Simulation summary

Calculations on randomly placed Pt atoms on Al sites in PtAl2 [Fm-3m] (5.8 per 100 lattice sites, or 9% of the Al sites, atoms at rest, averaged over directions) with LDA + Kubo-Greenwood on PBEsol geometries (remark: spin-orbit coupling, which is left out, would probably raise it) yield a residual electrical resistivity of 30.2 μΩ-cm and a residual resistivity per unit defect concentration of 5.2 μΩ cm per % of sites.

Calculations on an O atom (bonded to 2 In and 1 Ga; 3.22 Å from the defect) at an O vacancy with one H 2.5 Å away (charge -1; as H on metal; the missing O was bonded to 2 In, 1 Ga and 1 Zn; the metals nearest to the vacant site are In at 1.8 Å, In at 1.9 Å, Ga at 2.3 Å, Zn at 2.5 Å and Zn at 3.7 Å) in amorphous indium gallium zinc oxide with an atomic ratio of In:Ga:Zn = 1:3:2 with HSE06 on r²SCAN geometries (remark: such values missed their lab check; a learned potential made the glass; metals trap two of the electrons, and in HSE06 such forms are almost never as stable as charge +1) yield a ¹⁷O quadrupolar coupling constant C_Q of 3.29 MHz.

Calculations on an O atom (bonded to 2 In and 2 Ga at 1.83 to 2.45 Å) in amorphous indium gallium zinc oxide with an atomic ratio of In:Ga:Zn = 4:1:1 (defect-free quenched configuration #6) with r²SCAN with semicore states (remark: such values missed their lab check; a learned potential made the glass) yield a ¹⁷O quadrupolar coupling constant C_Q of -3.58 MHz.

With DD-PBE0 on HSE06 geometries, we obtain for the C_N-C_N associate in hexagonal BN (at the measured lattice, charge +1, spin 1/2, about C2v symmetry, nucleus: C with 3 B at 1.51 to 1.54 Å, part of the defect and with the most spin, mean of 2 alike) an isotropic HFCC for ¹³C of 13.3 MHz, a ¹³C anisotropic hyperfine parameter b (A∥ = a + 2b) of 24.1 MHz and a local spin population from Voronoi analysis of 0.277 electrons.

With PBEsol on r²SCAN+rVV10 geometries, we obtain for a free-standing (0001) film of 7 cation layers cut from wurtzite (P63mc) ZnO (2×2 cell, with 2 × (OH⁻ added on the positive face and H⁺ added on the negative face), doped with 1 Be for Zn per 36 Å² cell, dopants in the outermost cation layer at the polarization's negative face) (remark: not checked against measurements; sensitive to the arrangement of H) a doping-induced change in the vacuum level difference (positive polar surface minus negative polar surface) of 0.02 eV.

With r2SCAN, we obtain for an O atom (bonded to 3 In and 1 Zn; 3.81 Å from the defect) at an O vacancy holding one H (charge -1; as H on metal; the missing O was bonded to 3 In; nearest metals In at 1.9 Å, In at 2.0 Å, In at 2.7 Å, Zn at 3.0 Å and Zn at 3.1 Å) in amorphous In-Zn-O with In:Zn = 2:1 (remark: such values missed their lab check; a learned potential made the glass; it may ionize in a larger cell; metals trap two of the electrons, and in HSE06 such forms are almost never as stable as charge +1) a ¹⁷O quadrupolar coupling constant C_Q of 3.52 MHz and a η (EFG) of 0.41.

With r2SCAN, we obtain for Ce on Ge's site in GeSi3 [P-4m2] (an ordered alloy) (remark: this charge state isn't settled) a minimum Ce–Si interatomic distance in charge state 0 of 2.79 angstrom and an off-center distance of the Ce dopant, charge state 0 of 1.05 angstrom.

Calculations on a Hf atom (in C14H20HfO; bonded to O, H and 7 C, and to Mo of the surface) of reacted Hf(MeCp)2Me(OMe) (rearranged) on clean Mo(110) (adsorbed at a surface density of 0.65 × 10¹⁴ per cm²) with r²SCAN ΔSCF on r²SCAN+rVV10 geometries (remark: not checked against measurements; other products may be lower; less sure for a transition metal in a compound) yield a core-level Hf 4f7/2 binding-energy shift (relative to Hf bonded to O and 11 C in gaseous Hf(MeCp)2Me(OMe), after adding the adsorbate-free surface's work function) of -0.84 eV, an initial-state part of the Hf 4f7/2 shift (relative to Hf bonded to O and 11 C in gaseous Hf(MeCp)2Me(OMe), after adding the adsorbate-free surface's work function) of 1.48 eV and a final-state (screening) part of the Hf 4f7/2 shift (relative to Hf bonded to O and 11 C in gaseous Hf(MeCp)2Me(OMe), after adding the adsorbate-free surface's work function) of -2.32 eV.

With rev-vdW-DF2, we obtain for CuI adsorbed on Al-terminated θ-CuAl2(001) precovered with 15.7 Al per nm² (lateral cell area: 1.46 nm²) (remark: the surface itself rearranges; it may split as it lands) a minimum adsorbate–surface Cu–Al distance of 2.44 angstrom, a minimum adsorbate–surface I–Al distance of 2.68 angstrom and a d_Cu–I of the adsorbed species of 2.81 angstrom.

Calculations on Zn on Si's site next to interstitial Co in diamond cubic Si [Fd-3m] (net spin 1 μB at charge 0 and 2 μB at charge -1) with DD-r²SCAN (remark: the spin is unsure; such values missed their lab check) yield an Eem for electron capture at q = 0 (vertical, if radiative) of 0.67 eV, an E_opt (vertical), electron photoionization to the conduction band from charge -1 of 0.87 eV, a vertical optical emission energy, defect to valence band, charge -1 before capture of 0.28 eV and a vertical valence-band-to-defect transition energy, initial charge 0 of 0.48 eV.

With r²SCAN molecular dynamics, we obtain for a struck Al lattice atom in AlF3 (α-AlF3, 6 F neighbours, 176-atom supercell at 0 K, PKA direction [1 -0.14 -0.86 -0.18], 22° from the closest bond direction, impact parameter 0.5 Å with the F atom 4.1 Å ahead, single trajectory at E_PKA = 56.3 eV) a PKA displacement at t = 405.87 fs of 2.71 angstrom and a PKA displacement at t = 609.49 fs of 1.69 angstrom.

With r²SCAN with HSE06 band edges, we obtain for a W_La center in rhombohedral AlLaO3 (μi = μi(pure element) for every species) (remark: not checked against measurements) a midgap formation energy of 8.12 eV and an equilibrium charge state for a mid-gap Fermi level of 1 e.

With RPBE, we obtain for a single Nb adatom at an A step (with a square microfacet) of Pd(111) (remark: the adatom is metastable, as it's lower once it enters or rearranges the surface; the program warned about an electronic state; the slab's magnetism may be an artefact) an energy at the lower step edge relative to the terrace of -1.331 eV.

Calculations on an F atom (in F5W; bonded to W, and to Hf of the surface) of reacted WF6 (split into F5H2NW (with NH2 from the slab, on Hf and O) and F (on Hf)) on monoclinic HfO2(001) after amination, with bridge-bonded NH2 at 3.8 nm⁻² and bridge-bonded OH at 3.8 nm⁻² (adsorbed at a surface density of 0.95 × 10¹⁴ per cm²) with PBEsol ΔSCF on r²SCAN+rVV10 geometries (remark: not checked against measurements; the surface is metastable, as it has a lower form; other products may be lower) yield a F 1s binding energy shift relative to F bonded to W in gas-phase WF6 of -4.08 eV.

Calculations on the recoil ejection of SiF2(OH) from the surface of α-cristobalite SiO2(101) with 4.9 F per nm², then modified (added HF: 3.7 per nm²) (kick along the outward normal to the group SiF2(OH) as a whole, which has 1 Si-O bond to the surface and whose Si lies 1.03 Å below the highest atom, 1.63 nm² cell at 0 K) with r²SCAN molecular dynamics (remark: not checked against measurements; the threshold for a recoil of one of its atoms alone could be quite different) yield a recoil energy at the ejection threshold of 13.1 eV and an Eth(recoil)/E_removal(frozen atoms) of 1.96.

Calculations on atomic chlorine adsorbed on the (110) surface of AlRu [Pm-3m] (ideal unreconstructed (5 4 -1) vicinal, 10.9 Å terraces, steps running along [1-11], Cl decorating the step at a linear density of 1/10.3 Å⁻¹ and bonded to 1 Al and 1 Ru, all at the step edge) with r²SCAN+rVV10 on rescaled PBEsol geometries (remark: not checked against measurements; run without spin, though a magnetic state may lie lower) yield a relative energy vs. the lowest-energy terrace site, smaller of 2 distinct values of -0.30 eV and a relative energy vs. the lowest-energy terrace site, larger of 2 distinct values of -0.25 eV.